With PBE0-D3(BJ)//ωB97X-D3(BJ), we obtain for the gas-phase dissociation Ge(OEt)2 → Ge(OEt) + OEt (remark: not checked against measurements; a structure keeps a stray imaginary mode) a 0 K bond dissociation energy of 3.73 eV.

With CCSD(T)//ωB97X-D3(BJ), we obtain for cleavage of the CFI–Cl bond in gas-phase CFClI (remark: not checked against measurements) a 0 K bond dissociation energy of 2.62 eV.

With r2SCAN-D4//ωB97X-D3(BJ), we obtain for the gas-phase dissociation MoO2S → MoO2 + S (remark: not checked against measurements) a 0 K bond dissociation energy of 4.38 eV.

Calculations on the gas-phase dissociation CH2tBu → Me2C=CH2 + CH3 (parent molecule: neopentyl radical) with PBE0-D3(BJ)//ωB97X-D3(BJ) (remark: not checked against measurements) yield a 0 K bond dissociation energy of 0.93 eV.

With PBE0-D3(BJ)//ωB97X-D3(BJ), we obtain for the gas-phase dissociation GeF4(OMe2) → GeF4 + Me2O (remark: not checked against measurements) a 0 K bond dissociation energy of 0.40 eV.

Calculations on cleavage of the PtF2–F bond in gas-phase PtF3 with PBE0-D3(BJ)//ωB97X-D3(BJ) (remark: not checked against measurements) yield a 0 K bond dissociation energy of 2.26 eV.

With CCSD(T)//ωB97X-D3(BJ), we obtain for the gas-phase dissociation AlF3(SMe2) → AlF3 + Me2S (remark: not checked against measurements) a 0 K bond dissociation energy of 1.25 eV.

With ωB97M-V//ωB97X-D3(BJ), we obtain for bond scission in a free YBr2(NH2) molecule to form YBr2 and NH2 (remark: not checked against measurements) a 0 K bond dissociation energy of 4.40 eV.

With r2SCAN-D4//ωB97X-D3(BJ), we obtain for the gas-phase dissociation TiF(NH3) → TiF + NH3 (remark: not checked against measurements; a ground state's spin is unsure) a 0 K bond dissociation energy of 1.00 eV.

With CCSD(T)//ωB97X-D3(BJ), we obtain for the gas-phase dissociation TaFCl → TaCl + F (remark: not checked against measurements; includes a large, rough spin-orbit shift; a ground state's spin is unsure) a 0 K bond dissociation energy of 6.57 eV.

Calculations on the gas-phase dissociation Sn(allyl)Cl3 → SnCl3 + allyl with B2GP-PLYP-D3(BJ)//ωB97X-D3(BJ) (remark: not checked against measurements) yield a 0 K bond dissociation energy of 2.28 eV.

Calculations on the gas-phase dissociation FeBr2(CO)4 → FeBr(CO)4 + Br with r2SCAN-D4//ωB97X-D3(BJ) (remark: not checked against measurements; the double hybrid and the other functionals disagree) yield a 0 K bond dissociation energy of 1.94 eV.